Computed values

When a (111)-oriented surface of Ga₂NSc₆ in Fm3̄m (20.1 Å slab) is calculated with DFT-PBEsol, the work function is 3.83 eV.
We ran r2SCAN+SOC on a (112̄0)-oriented surface of ordered W₀.₂₅Mo₀.₇₅Ru in P6̄m2 (5.5 Å slab) and found that its work function is 4.40 eV.